Computed values

Formula; Symmetry; System; Functional; Remark; Result; lab value
Fe2CaO4; Cmcm; T = 300 K; r²SCAN+U; -; "lattice thermal conductivity 6.4 W/(m K); isotopically pure lattice thermal conductivity 6.4 W/(m K); lattice thermal conductivity in 100 nm grains 4.7 W/(m K); lattice thermal diffusivity 2.1 mm²/s; isochoric heat capacity 3.07 MJ/(m³ K); heat capacity weighted anharmonic linewidth percent of frequency 3.2"; -
V2CrCsO7; P2/c; T = 600 K; r²SCAN+U; -; "lattice thermal conductivity (a) 0.89 W/(m K); lattice thermal conductivity (b) 2.3 W/(m K); lattice thermal conductivity (c) 3.0 W/(m K)"; -
CoCs2S2; Ibam; T = 300 K; r²SCAN+rVV10; -; "lattice thermal conductivity 1.2 W/(m K); isotopically pure lattice thermal conductivity 1.2 W/(m K); lattice thermal conductivity in 100 nm grains 0.97 W/(m K); lattice thermal diffusivity 0.92 mm²/s; isochoric heat capacity 1.28 MJ/(m³ K); heat capacity weighted anharmonic linewidth percent of frequency 3.4"; -
SnCrAgSe4; Imma; T = 600 K; DFT (r2SCAN); -; "lattice thermal conductivity (a) 1.4 W/(m K); lattice thermal conductivity (b) 1.5 W/(m K); lattice thermal conductivity (c) 1.4 W/(m K)"; -
La2O2S; P63/mmc; T = 300 K; DFT (r2SCAN); -; "lattice thermal conductivity 10 W/(m K); isotopically pure lattice thermal conductivity 10 W/(m K); lattice thermal conductivity in 100 nm grains 5.8 W/(m K); lattice thermal diffusivity 5.5 mm²/s; isochoric heat capacity 1.83 MJ/(m³ K); heat capacity weighted anharmonic linewidth percent of frequency 1.6"; La2O2S (hexagonal, P-3m1): thermal conductivity 0.05 W/(cm K) (single crystal)
VAl2GaO6; R3; T = 600 K; r²SCAN+U; -; "lattice thermal conductivity (a) 5.5 W/(m K); lattice thermal conductivity (b) 5.5 W/(m K); lattice thermal conductivity (c) 6.2 W/(m K)"; -
CsPO2S; P-1; T = 300 K; r²SCAN+rVV10; -; "lattice thermal conductivity (a) 0.49 W/(m K); lattice thermal conductivity (b) 0.39 W/(m K); lattice thermal conductivity (c) 0.45 W/(m K)"; -
CaMgGe2O6; C2/c; at 600 K; DFT (r2SCAN); -; "lattice thermal conductivity (a) 2.8 W/(m K); lattice thermal conductivity (b) 2.5 W/(m K); lattice thermal conductivity (c) 3.8 W/(m K)"; -
AlBeLa3S7; P63; T = 300 K; DFT (r2SCAN); -; "lattice thermal conductivity (a) 1.9 W/(m K); lattice thermal conductivity (b) 1.9 W/(m K); lattice thermal conductivity (c) 3.2 W/(m K)"; -
V2TiO4; Fd-3m; T = 300 K; r²SCAN+U; -; "lattice thermal conductivity 30 W/(m K); isotopically pure lattice thermal conductivity 30 W/(m K); lattice thermal conductivity in 100 nm grains 15 W/(m K); lattice thermal diffusivity 11 mm²/s; isochoric heat capacity 2.86 MJ/(m³ K); heat capacity weighted anharmonic linewidth percent of frequency 0.68"; -
Y2PdO4; Pbca; at 300 K; DFT (r2SCAN); -; "lattice thermal conductivity (a) 9.0 W/(m K); lattice thermal conductivity (b) 11 W/(m K); lattice thermal conductivity (c) 5.1 W/(m K)"; -
Al6B5O15F3; P63/m; T = 300 K; DFT (r2SCAN); -; "lattice thermal conductivity (a) 11 W/(m K); lattice thermal conductivity (b) 11 W/(m K); lattice thermal conductivity (c) 24 W/(m K)"; -
Y4C7; P21/c; T = 600 K; DFT (r2SCAN); -; "lattice thermal conductivity 3.1 W/(m K); isotopically pure lattice thermal conductivity 3.1 W/(m K); lattice thermal conductivity in 100 nm grains 2.5 W/(m K); lattice thermal diffusivity 1.2 mm²/s; isochoric heat capacity 2.51 MJ/(m³ K); heat capacity weighted anharmonic linewidth percent of frequency 3.5"; -
SnCaBaSb2; Cmc21; T = 300 K; r²SCAN+rVV10; -; "lattice thermal conductivity (a) 0.94 W/(m K); lattice thermal conductivity (b) 0.57 W/(m K); lattice thermal conductivity (c) 0.74 W/(m K)"; -
CsLuS2; R-3m; at 300 K; r²SCAN+rVV10; -; "lattice thermal conductivity 4.3 W/(m K); isotopically pure lattice thermal conductivity 4.3 W/(m K); lattice thermal conductivity in 100 nm grains 3.0 W/(m K); lattice thermal diffusivity 3.0 mm²/s; isochoric heat capacity 1.43 MJ/(m³ K); heat capacity weighted anharmonic linewidth percent of frequency 1.6"; -
Ti2Mn2CoS8; C2/m; T = 300 K; DFT (r2SCAN); "metallic, and in good metals electrons carry most of the heat; the lattice part leaves out scattering by electrons, so may be too high"; "lattice thermal conductivity 2.6 W/(m K); isotopically pure lattice thermal conductivity 2.6 W/(m K); lattice thermal conductivity in 100 nm grains 2.1 W/(m K); lattice thermal diffusivity 1.2 mm²/s; isochoric heat capacity 2.13 MJ/(m³ K); heat capacity weighted anharmonic linewidth percent of frequency 3.4"; -
ScLiP2O7; P21; T = 600 K; DFT (r2SCAN); -; "lattice thermal conductivity (a) 1.9 W/(m K); lattice thermal conductivity (b) 1.9 W/(m K); lattice thermal conductivity (c) 2.0 W/(m K)"; -
ScGd3O6; R-3; T = 300 K; DFT (r2SCAN); -; "lattice thermal conductivity (a) 10 W/(m K); lattice thermal conductivity (b) 10 W/(m K); lattice thermal conductivity (c) 9.1 W/(m K)"; -
ZnSiP; Cm; T = 600 K; r²SCAN+rVV10; -; "lattice thermal conductivity (a) 6.0 W/(m K); lattice thermal conductivity (b) 7.8 W/(m K); lattice thermal conductivity (c) 1.4 W/(m K)"; -
Sr3CoRhO6; C2/c; at 300 K; r²SCAN+U; -; "lattice thermal conductivity (a) 2.0 W/(m K); lattice thermal conductivity (b) 1.8 W/(m K); lattice thermal conductivity (c) 2.3 W/(m K)"; -
CdIn2SnAs4; I-42m; at 300 K; r²SCAN+rVV10; -; "lattice thermal conductivity 12 W/(m K); isotopically pure lattice thermal conductivity 12 W/(m K); lattice thermal conductivity in 100 nm grains 4.3 W/(m K); lattice thermal diffusivity 8.6 mm²/s; isochoric heat capacity 1.41 MJ/(m³ K); heat capacity weighted anharmonic linewidth percent of frequency 1.1"; -
A-type Eu2O3; -; T = 300 K; DFT (r2SCAN); -; "lattice thermal conductivity (a) 6.7 W/(m K); lattice thermal conductivity (b) 6.7 W/(m K); lattice thermal conductivity (c) 6.4 W/(m K)"; Eu2O3 (Ia-3): thermal conductivity 2.2 W/(m K) (298 K)
MnO2; P42/m; T = 300 K; r²SCAN+U; -; "lattice thermal conductivity 47 W/(m K); isotopically pure lattice thermal conductivity 47 W/(m K); lattice thermal conductivity in 100 nm grains 21 W/(m K); lattice thermal diffusivity 23 mm²/s; isochoric heat capacity 2.03 MJ/(m³ K); heat capacity weighted anharmonic linewidth percent of frequency 0.43"; MnO2 (phase not stated): thermal conductivity 7.234 W/(m K) (298 K)
Nb3SBr7; P3m1; T = 600 K; r²SCAN+rVV10; -; "lattice thermal conductivity (a) 2.8 W/(m K); lattice thermal conductivity (b) 2.8 W/(m K); lattice thermal conductivity (c) 0.64 W/(m K)"; -